When Ca2ZnSn (No. 38) is calculated with r2SCAN meta-GGA, the resistivity–mean free path product along the worst axis is 35.2 ×10⁻¹⁶ Ω m².

When Ca4O3F2 (No. 12) is calculated with r2SCAN meta-GGA, the hull distance is 75 meV per atom, the crystal binding energy relative to isolated atoms is 5.55 eV/atom and the volumetric mass density is 2.98 g cm⁻³.

We ran r2SCAN+U on Sr4NiRuO8 (No. 65) and found that its K0 is 127 GPa.

We ran r2SCAN+U shifted to the HSE06 gap on Fe3OF5 (No. 31) and found that its n (E ∥ a, λ = 589 nm) is 1.97, its refractive index n along [010] at λ = 589 nm is 1.75 and its refractive index nc at 589 nm is 1.76.